Within PBEsol+D3(BJ), the (100) surface plane of Mg2Cd3Te5 (I-4m2, No. 119) (film thickness 4.6 Å) is found to have an electron affinity χ of 3.12 eV.
The (001) surface of MgIr2O6 (P42/mnm) (13.9 Å film) was studied in HSE06, where its N(E) within ~0.2 eV of E_F equals 0.410 states/eV per atom.
Co(Li) in K2LiSb (Cmcm, No. 63) (1 out of 8) was studied in r²SCAN, where its a-axis length equals 10.54 Å, its unit-cell parameter b equals 8.595 Å, its unit cell dimension c equals 6.230 Å, its avg. dopant–NN distance (2 neighbors) equals 2.556 Å and its volumetric strain based on volume per atom equals -1.082 %.
Within WC, the (110) surface of Ca2HgSn (Fm-3m) (16.0 Å film) (remark: doubtful: it includes the strain energy of another functional's geometry) is found to have a specific surface energy of 0.69 J/m².
Within r²SCAN+D3(BJ), W(Mo) (next to 5 Se and 1 Te) in NbMo3Se7Te (P1, No. 1) (1 out of 6) is found to have a N(E) within ~0.4 eV of E_F of 0.356 states/eV per atom.
The (101) surface plane of VCr2Mn3 (P4/mmm, No. 123) (film thickness 8.0 Å) was studied in PBEsol, where its work function φ equals 4.22 eV.
Within r²SCAN, In(Pb) in lead sulphide (P6_3/mmc, No. 194) (1 out of 18) is found to have a ΔE_sub of 0.54 eV.
V(Zn) (q = 0) in Cd3ZnO4 (Cmmm, No. 65) (32-atom cell, chemical potentials of the pure elements) was studied in MACE-MPA-0 (machine-learned potential), where its formation enthalpy equals 3.01 eV.
A neutral Ga vacancy in PdGaF6 (P-1) (32-atom cell) was studied in HISS, where its N(E) within ~0.4 eV of E_F equals 0.144 states/eV per atom.
Br substituting for S (next to 6 Pb) in Pb3Sn2S2Se3 (R3m) (25% Br) was studied in r²SCAN, where its theoretical E_gap (HOMO-LUMO) equals 0.000 eV.
The (110) surface plane of Ca2Ru3O8 (C2/m, No. 12) (film thickness 9.9 Å) was studied in HSE06, where its net spin moment equals 0.23 μB/atom.
Within r²SCAN, CrCo5 (Amm2, No. 38) (remark: doubtful) is found to have a net spin moment of 0.95 μB/atom.